compound	case	functional	remark	result
cluster of 2 Mo atoms on the bare (010) surface of α-MoO3	energetically best mounded or standing shape	r²SCAN+rVV10	an atom lies within the surface	minimum intra-cluster Mo-Mo bond length 2.28 Å; distance to the nearest surface O atom 1.91 Å; net Bader charge of the cluster 2.58 e; Hirshfeld-partitioned net spin moment on the supported cluster 0.0 μ_B; cluster adhesion energy referenced to the unrelaxed gas-phase cluster in its supported shape (positive means bound) 7.57 eV
a 2-atom Mo cluster on Si(100)-(2×1), with one OH and one H on each dimer, and every OH on the same side of the row	lowest form found, including any reaction with the surface	r²SCAN+rVV10	an atom lies within the surface; it reacts with the surface, and a lower structure may well be missing	minimum intra-cluster Mo-Mo bond length 2.16 Å; distance to the nearest surface H atom 1.71 Å; Hirshfeld-partitioned net spin moment on the supported cluster 0.3 μ_B; cluster adhesion energy referenced to the unrelaxed gas-phase cluster in its supported shape (positive means bound) 4.20 eV
3-atom Mo nanocluster on the (0001) face of 4H-SiC, with one hydrogen atom bound to each outermost silicon atom	lowest-energy structure found, surface reactions included	r²SCAN+rVV10	it reacts with the surface, and a lower structure may well be missing	minimum intra-cluster Mo-Mo bond length 2.27 Å; distance to the nearest surface H atom 1.88 Å; net Bader charge of the cluster 1.57 e; Hirshfeld-partitioned net spin moment on the supported cluster 0.0 μ_B; cluster adhesion energy referenced to the unrelaxed gas-phase cluster in its supported shape (positive means bound) 5.80 eV
Mo_5 cluster on the clean Ti-terminated TiN(111) surface	energetically best mounded or standing shape	PBEsol	includes a change of the slab's own moment; the slab's magnetism may be an artefact	minimum intra-cluster Mo-Mo bond length 2.23 Å; distance to the nearest surface Ti atom 2.41 Å; net Bader charge of the cluster -1.97 e; Hirshfeld-partitioned net spin moment on the supported cluster 0.0 μ_B; cluster adhesion energy referenced to the unrelaxed gas-phase cluster in its supported shape (positive means bound) 14.55 eV
4-atom Mo cluster supported on α-cristobalite SiO2(101) with a single-silanol density of 4.9 nm⁻²	energetically best mounded or standing shape	r²SCAN+rVV10	may include a change of the surface itself	minimum intra-cluster Mo-Mo bond length 2.19 Å; distance to the nearest surface O atom 2.26 Å; net Bader charge of the cluster 0.20 e; Hirshfeld-partitioned net spin moment on the supported cluster 0.0 μ_B; cluster adhesion energy referenced to the unrelaxed gas-phase cluster in its supported shape (positive means bound) 2.19 eV
Mo_3/1T-PtSe2 (monolayer)	energetically best arrangement flat on the substrate	r²SCAN+rVV10	a lower structure may have been missed; the flat form isn't level	minimum intra-cluster Mo-Mo bond length 2.07 Å; distance to the nearest surface Se atom 2.43 Å; net Bader charge of the cluster 1.32 e; Hirshfeld-partitioned net spin moment on the supported cluster 1.4 μ_B; cluster adhesion energy referenced to the unrelaxed gas-phase cluster in its supported shape (positive means bound) 4.69 eV
2-atom Mo cluster on bare Si0.5Ge0.5(100), with buckled dimers (p(2×2))	energetically best arrangement flat on the substrate	r²SCAN+rVV10	an atom lies within the surface	minimum intra-cluster Mo-Mo bond length 2.23 Å; distance to the nearest surface Si atom 2.53 Å; net Bader charge of the cluster 0.94 e; Hirshfeld-partitioned net spin moment on the supported cluster 1.0 μ_B; cluster adhesion energy referenced to the unrelaxed gas-phase cluster in its supported shape (positive means bound) 6.37 eV
Mo ad-cluster of 4 atoms on Ir(111)	energetically best arrangement flat on the substrate	r²SCAN+rVV10	-	minimum intra-cluster Mo-Mo bond length 2.49 Å; distance to the nearest surface Ir atom 2.51 Å; net Bader charge of the cluster 1.97 e; Hirshfeld-partitioned net spin moment on the supported cluster 0.4 μ_B; cluster adhesion energy referenced to the unrelaxed gas-phase cluster in its supported shape (positive means bound) 14.02 eV
Mo_6/ML-WS2 (ML = monolayer)	energetically best mounded or standing shape	r²SCAN+rVV10	-	minimum intra-cluster Mo-Mo bond length 2.36 Å; distance to the nearest surface S atom 2.31 Å; net Bader charge of the cluster 1.53 e; Hirshfeld-partitioned net spin moment on the supported cluster 0.0 μ_B; cluster adhesion energy referenced to the unrelaxed gas-phase cluster in its supported shape (positive means bound) 5.67 eV
Mo_4/1T-SnS2 (monolayer)	energetically best arrangement flat on the substrate	r²SCAN+rVV10	the flat form isn't level	minimum intra-cluster Mo-Mo bond length 2.18 Å; distance to the nearest surface S atom 2.34 Å; net Bader charge of the cluster 2.58 e; Hirshfeld-partitioned net spin moment on the supported cluster 0.0 μ_B; cluster adhesion energy referenced to the unrelaxed gas-phase cluster in its supported shape (positive means bound) 7.61 eV
TaC(100)-supported Mo_6 cluster (bare support)	energetically best mounded or standing shape	r²SCAN+rVV10	the program warned about an electronic state	minimum intra-cluster Mo-Mo bond length 2.37 Å; distance to the nearest surface C atom 2.01 Å; net Bader charge of the cluster 0.74 e; Hirshfeld-partitioned net spin moment on the supported cluster 0.5 μ_B; cluster adhesion energy referenced to the unrelaxed gas-phase cluster in its supported shape (positive means bound) 15.90 eV
6-atom Mo cluster on bare CoSi2(111), ending in a Si-Co-Si trilayer	energetically best mounded or standing shape	r²SCAN+rVV10	-	minimum intra-cluster Mo-Mo bond length 2.34 Å; distance to the nearest surface Si atom 2.38 Å; net Bader charge of the cluster 1.64 e; Hirshfeld-partitioned net spin moment on the supported cluster 0.8 μ_B; cluster adhesion energy referenced to the unrelaxed gas-phase cluster in its supported shape (positive means bound) 20.16 eV